Calculated properties

Within r2SCAN, an O atom (bonded to 1 In and 3 Zn; 3.34 Å from the defect) at an O vacancy holding two H (charge 0; as two H on metals; the missing O was bonded to 4 Zn; nearest metals Zn at 1.7 Å, Zn at 2.0 Å, Zn at 2.5 Å, Zn at 3.1 Å and Zn at 3.4 Å) in a-InZnO (In:Zn = 1:3) (remark: not checked against measurements; a learned potential made the glass; includes a lasting rearrangement of the glass; with the core hole its sign may differ) is found to have an O 1s XPS binding energy shift (initial-state approximation) referenced to the mean of all O sites in the defect-free film of -0.27 eV and an initial-state contribution to the O 1s binding energy shift, referenced to the same atom with no defect present of 0.15 eV.

Within HSE06 (relaxed in HSE06), substitutional F on the O site in amorphous In-Ga-O (In:Ga = 2:1) (oxygen site, original nearest neighbors: Ga 1.81 Å, In 2.14 Å, In 2.28 Å) (remark: a learned potential made the glass; not checked against measurements; one site in one model) is found to have a Fermi level, counted upwards from the conduction band minimum, at which the ion takes two electrons and parts into a neutral O vacancy and a distant ion (charge +1) of 0.93 eV.

In at the Ga position neighboring an O self-interstitial (In_Ga–O_i) in beta-Ga2O3 (charge -1, spin 1/2, on the Ga site with 6 O at a mean 2.00 Å, about C1 symmetry, nucleus: O with 3 Ga at 1.80 to 1.97 Å, 4.54 Å from the atom with the most spin) was studied in r2SCAN on HSE06 geometries (remark: this charge is never the stable one; in a test radical the isotropic part was over 25% off the all-electron value), where its Fermi contact hyperfine coupling a_iso of ¹⁷O equals -10.4 MHz and its ¹⁷O dipolar hyperfine coupling T (A∥ = a_iso + 2T) equals -3.67 MHz.

atomic H adsorbed on Co/Si-terminated CoSi(100) precovered with 6.8 CH3 per nm² (1.17 nm² cell) was studied in r2SCAN+rVV10//rev-vdW-DF2 (remark: the same calculation in rev-vdW-DF2 missed its lab check on clean surfaces; the slab's lower magnetic state isn't used), where its reaction energy of formation from gaseous H2 equals -0.35 eV and its adsorption energy relative to that on the clean surface (positive = destabilized) equals -0.07 eV.

Within PBEsol, sphalerite-type Al0.67Sc0.33N with Zn and Si occupying 4.17% and 4.17% of the cation sublattice, respectively (cell and ions relaxed to zero stress, single Al28Sc16Si2Zn2N48 SQS cell) (remark: not checked against measurements) is found to have a unit-cell edge length a of 4.530 Å.

Within r2SCAN+rVV10, the reaction BCl3 → BCl2* + Cl* (dissociative adsorption) on adsorbate-free α-Al2O3(0001) surface (surface supercell of 1.37 nm²) is found to have a zero-point vibrational energy (ZPVE) correction to the barrier height, measured from the adsorbed state of -0.01 eV, a zero-point correction to E_TS, with the separated reactants as the zero of energy of 0.00 eV and a ZPE(adsorbed state before reaction) − ZPE(separated reactants) of 0.02 eV.

gaseous RhCp(py) (name: (cyclopentadienyl)(pyridine)rhodium) was studied in binary-encounter-Bethe (BEB) theory on G0W0 levels//ωB97X-D3(BJ) (remark: not checked against measurements), where its total ionisation cross section σ_ion for 50 eV electrons equals 31.7 Å², its total ionisation cross section σ_ion for 70 eV electrons equals 33.3 Å², its total ionisation cross section σ_ion for 100 eV electrons equals 32.4 Å², its total ionisation cross section σ_ion for 200 eV electrons equals 25.7 Å², its total ionisation cross section σ_ion for 500 eV electrons equals 15.1 Å² and its total ionisation cross section σ_ion for 1000 eV electrons equals 9.19 Å².

Within HSE06, a Zr vacancy (V_Zr) in ZrSiO4 in I4_1/amd (μ_tot(q = 0) = 0 μB, μ_tot(q = -1) = 1 μB, q = -1 in a metastable atomic configuration) (remark: a lower electronic state was found; one charge is never the lowest (negative U); such values missed their lab check) is found to have a lattice relaxation energy in charge state 0, starting from the relaxed structure of charge state -1 of 2.21 eV, a Huang–Rhys S of the final charge state 0 after a vertical transition at the geometry of charge state -1 of 34, an effective mode energy in charge state 0, one-dimensional 0/-1 configuration coordinate of 62 meV, a lattice relaxation energy in charge state -1, starting from the relaxed structure of charge state 0 of 3.85 eV, a Huang–Rhys S of the final charge state -1 after a vertical transition at the geometry of charge state 0 of 98 and an effective mode energy in charge state -1, one-dimensional 0/-1 configuration coordinate of 37 meV.